{"compound": "Cs₂InCl₅", "space_group": "I4mm, #107", "system": "neutral missing chlorine atom (5-fold site), calculated in a cell of 32 atoms", "method": "WC", "net spin moment of the cell [μB]": 1, "largest spin moment on one atom [μB]": 0.542}
{"compound": "WCr", "system": "(001) slab, t_film ≈ 13 Å, surface ∥ parent {110}_cubic, outermost Cr → V", "method": "r²SCAN", "work function [eV]": 4.95}
{"compound": "CoPt₂Ni₂", "space_group": "R3m, #160", "system": "(11-20) surface plane, d_slab = 7.9 Å", "method": "GGA-PBEsol", "density of states within about 0.2 eV of the Fermi level [states/eV per atom]": 1.507, "spin polarisation near the Fermi level [%]": -60.28, "largest spin moment on one atom [μB]": 2.037}
{"compound": "NbIr4Al5", "space_group": "P4/mmm", "system": "Ge substituting for Al (site 3 of 3), 1 in 20", "method": "GGA-PBEsol", "substitution energy [eV]": 2.26}
{"compound": "Pd₄Cu₃In₂", "space_group": "C2/m, #12", "system": "(010) surface plane, d_slab = 4.0 Å", "method": "optB88-vdW", "remark": "doubtful: it includes the strain energy of another functional's geometry", "surface energy [J/m²]": 1.43}
{"compound": "Mg₃CdZn₄O₈", "space_group": "P3m1, #156", "system": "neutral missing oxygen atom (site 3 of 8), pure-element reservoirs, 48-atom supercell", "method": "HSE", "remark": "doubtful: it includes the strain energy of another functional's geometry", "defect formation energy [eV]": 1.75}
{"compound": "SrAuP", "space_group": "P6₃/mmc, #194", "system": "(11-20) surface plane, d_slab = 4.3 Å", "method": "GGA-PBEsol", "ionization potential [eV]": 3.56}
{"compound": "TiMo₂Ge₆", "space_group": "C222, #21", "system": "neutral missing molybdenum atom, calculated in a cell of 36 atoms", "method": "HSEsol", "density of states within about 0.4 eV of the Fermi level [states/eV per atom]": 0.312}
{"compound": "Tl₂O₂ClBr", "space_group": "Pmm2, #25", "method": "rVV10", "mean electron mass [electron masses]": 0.16}
{"compound": "Mo₃Ge₄Si₂", "space_group": "C2/m, #12", "system": "indium-on-germanium substitution (next to 3 Ge, 5 Mo and 2 Si), 1 out of 12", "method": "GGA-PBEsol", "substitution energy [eV]": 1.26}
{"compound": "RhPtPd₄", "space_group": "C2/m, #12", "method": "r²SCAN", "lattice constant a [Å]": 10.32, "lattice constant b [Å]": 8.160, "lattice constant c [Å]": 4.756, "density [g/cm³]": 13.49, "mean distance to the nearest neighbour [Å]": 2.692, "β of the conventional cell [°]": 117.2}
{"compound": "Mo2S3Te", "space_group": "C2/m", "system": "sheet, 3 layers", "method": "r2SCAN+D3(BJ)", "remark": "doubtful", "electron affinity [eV]": 3.77}
{"compound": "ZrTiPt2Si2", "space_group": "P-4m2", "system": "Ga substituting for Si (site 2 of 2), 1 in 8", "method": "r²SCAN", "lattice constant a [Å]": 4.245, "lattice constant c [Å]": 6.003, "mean distance from the doped site to its 4 nearest neighbours [Å]": 2.684, "change in volume per atom [%]": 0.638}
{"compound": "BaAgIn6", "space_group": "P4/mmm", "system": "neutral Ba-on-In antisite (next to 2 Ag and 3 In), 32-atom cell", "method": "TASK", "density of states within about 0.4 eV of the Fermi level [states/eV per atom]": 0.305}
{"compound": "MgVO₃", "space_group": "Cmcm, #63", "method": "PBEsol+U", "largest spin moment on one atom [μB]": 1.056}
{"compound": "La₃Ir₃Ga₂", "space_group": "P2₁/m, #11", "system": "neutral missing iridium atom (8-fold site), calculated in a cell of 32 atoms", "method": "SOGGA", "density of states within about 0.4 eV of the Fermi level [states/eV per atom]": 0.693}